| crystal | space group | system | method | remark | result |
|---|---|---|---|---|---|
| wurtzite Al0.75Sc0.25N with Zn on 4.17% of the cation sites and Si on 4.17% of the cation sites | - | stress-free, one quasi-random Al32Sc12Si2Zn2N48 cell | r2SCAN+rVV10 | - | mean Born effective charge of Zn (perpendicular to c) 1.79 e; mean Born effective charge of Zn (along c) 1.91 e; mean Born effective charge of N (perpendicular to c) -2.70 e; mean Born effective charge of N (along c) -2.86 e |
| reaction H2* → 2 H* on Ir(111) precovered with 2.5 (MeCp) per nm² | - | 1.61 nm² cell | harmonic transition-state theory on RPBE//rev-vdW-DF2 | the saddle is mainly another motion than the bond's breaking | log10 of the forward rate constant in s⁻¹ (200 °C) 4.3; log10 of the forward rate constant in s⁻¹ (300 °C) 5.4; log10 of the forward rate constant in s⁻¹ (400 °C) 6.2; log10 of the backward rate constant in s⁻¹ (300 °C, per site at unit coverages) 4.7; log10 of the reaction probability per collision from the gas (300 °C, if the layer doesn't block it) -7.3 |
| splitting of a free VCl3(SH) molecule into neutral VCl2(SH) and Cl fragments | - | - | B2GP-PLYP-D3(BJ)//ωB97X-D3(BJ) | not checked against measurements | bond dissociation energy at 0 K 3.54 eV |
| gaseous HfF3(NH3)⁺ | - | singlet, cation of: amminetrifluorohafnium | ωB97X-D3(BJ) | - | Hf-F distance (center to ligand) 1.874 Å; Hf-N distance 2.272 Å; F-Hf-F angle 115 degrees; smallest F-Hf-N angle 102 degrees; largest F-Hf-N angle 103 degrees |
| amorphous phase of In-Ga-Zn-O with 1:1:4 cation stoichiometry | - | O atom (neighbours Ga at 1.81 Å (which has 3 O), Zn at 1.99 Å (5 O), In at 2.12 Å (5 O); 2.75 Å from the defect) at an O vacancy holding two H (charge 0; as two H on metals; the missing O was bonded to 1 Ga and 2 Zn; nearest metals Zn at 1.8 Å, Zn at 1.9 Å, Ga at 2.4 Å, Zn at 3.3 Å and Ga at 3.3 Å) | r2SCAN ΔSCF | not checked against measurements; a learned potential made the glass | core-level O 1s binding-energy shift (relative to its element's mean in the defect-free film) -0.41 eV |
| gas-phase reaction SeCl → Se + Cl | - | - | a collision-limit estimate on ωB97M-V//PBE0-D3(BJ) | not checked against measurements | log10 of an upper bound on the high-pressure rate constant in s⁻¹ (200 °C) -14.2; log10 of an upper bound on the high-pressure rate constant in s⁻¹ (300 °C) -9.2; log10 of an upper bound on the high-pressure rate constant in s⁻¹ (400 °C) -5.6 |
| cubic Ge | No. 227 | 30° Shockley partial dislocation with an H interstitial, Burgers vector 1/6⟨112⟩, line along ⟨110⟩, glide plane (111), core structure: glide set, with its core atoms paired along the line, one defect per 16.1 Å of line | r2SCAN | this method missed its lab check in Si | binding energy to the dislocation (positive if they attract, Fermi level at mid-gap, charge -1 at the core and +1 in the bulk) 0.66 eV; binding energy to the dislocation (positive if they attract, charge +1) 0.66 eV; binding energy to the dislocation (positive if they attract, charge -1) 0.90 eV |
| interstitial H near the interface of SiO2 on Si(001) (model 2) | - | 0.1 Å into the Si from interface 2, bonded to 2 Si at charge +1, bonded to 1 Si at charge -1, Fermi level at the VBM of Si, against H2 molecules | HSE06 | one site in one model; includes a wider rearrangement of the stack; not checked against measurements | formation energy (charge +1) -0.01 eV |
| clean (110) surface of tungsten | - | reaction Zr(NMe2)4 → Zr(NMe2)3* + NMe2* (Zr(NMe2)4 = tetrakis(dimethylamido)zirconium) at a full inhibitor layer of (dimethylamino)trimethylsilane (bound by SiMe3(NMe2) → SiC5H14N* + ½ H2; 2.0 per nm²), 1.48 nm² cell | rev-vdW-DF2//r2SCAN+rVV10 | not checked against measurements; other bonds change too; the inhibitors move aside, over an unknown barrier | transition-state energy (relative to the separated reactants) 0.97 eV; activation barrier (from the adsorbed state) 1.55 eV; shift of the transition-state energy by the inhibitor (inhibited less uninhibited surface, each at its best site) 4.13 eV; reaction energy (from the separated reactants to the adsorbed products) 0.28 eV |
| NiSi(010) (clean surface, Pnma indexing, b = shortest axis) | - | C atom (bonded to H, N and 2 C; one of 2 alike) of intact adsorbed SiH3(NiPr2), coverage 0.89 per nm² | RPBE ΔSCF on r2SCAN+rVV10 geometries | not checked against measurements; the thin slab distorts; the surface is metastable, as it has a lower form | core-level C 1s binding-energy shift (relative to C bonded to H, N and 2 C in gaseous SiH3(NiPr2), after adding the adsorbate-free surface's work function) -0.60 eV |
| HfCp(NMe2)3 adsorbed on bare β-Mo2N(001) | - | coverage 0.69 per nm², intact | r2SCAN+rVV10 | the surface is metastable, as it has a lower form | deformation energy of the surface 0.71 eV; deformation energy of the adsorbate 2.54 eV; interaction energy of the deformed adsorbate and surface -6.47 eV; nonlocal dispersion term of the adsorption energy -1.44 eV |
| the gas-phase reaction GaMe2Et → GaMeEt + Me | - | - | a collision-limit estimate on r2SCAN-D4//PBE0-D3(BJ) | not checked against measurements | log10 of an upper bound on the high-pressure rate constant in s⁻¹ (200 °C) -14.2; log10 of an upper bound on the high-pressure rate constant in s⁻¹ (300 °C) -8.5; log10 of an upper bound on the high-pressure rate constant in s⁻¹ (400 °C) -4.6 |
| α-quartz SiO2 | No. 154 | (B_Si–H_i) defect complex, charge 0, atom: O with 1 H at 0.97 Å and 1 Si at 1.63 Å, 1.0 Å from the defect | r2SCAN ΔSCF | such values missed their lab check | core-level O 1s binding-energy shift (relative to the perfect crystal) 0.27 eV; initial-state part of the O 1s shift (relative to the perfect crystal) 0.04 eV; final-state (screening) part of the O 1s shift (relative to the perfect crystal) 0.23 eV |
| a regular Zn-O bond near the interface of amorphous Al2O3 on amorphous InGaZn4O7 | - | 0.1 Å into the amorphous InGaZn4O7 from interface 2, total charge 0, reaction: Zn-O + H2O → Zn-OH + H-O | r2SCAN | one path at one site in one model; the bonds that change differ from those named; an end point may not be fully relaxed; more than one step, with one saddle converged; the path dips below its end; only H's modes are counted, with one too many at the saddle; not checked against measurements | zero-point correction to the forward barrier (with hydrogen) -0.005 eV; zero-point correction to the forward barrier (with deuterium) -0.004 eV; zero-point correction to the reverse barrier (with hydrogen) -0.004 eV; zero-point correction to the reverse barrier (with deuterium) -0.003 eV; zero-point correction to the reaction energy (with hydrogen) -0.001 eV; zero-point correction to the reaction energy (with deuterium) -0.001 eV |
| an isolated pair of neutral Ar and Mn atoms | - | lowest electronic state found, classical scattering by the repulsive part of the potential, by centre-of-mass energy | scalar-relativistic MP2 | not checked against measurements | momentum-transfer cross section (at 100 eV) 3.18 Å²; momentum-transfer cross section (at 300 eV) 1.83 Å²; momentum-transfer cross section (at 1000 eV) 0.946 Å²; momentum-transfer cross section (at 3000 eV) 0.442 Å² |
| interstitial H in amorphous Ga-Zn oxide (Ga:Zn = 2:1) | - | 168-atom sample no. 8, Fermi level at the conduction band minimum, against ½H2 | r2SCAN | a learned potential made the glass; not checked against measurements; includes a lasting rearrangement of the glass | formation energy at the most stable site (charge -1, as a hydroxyl beside two trapped electrons) 0.02 eV |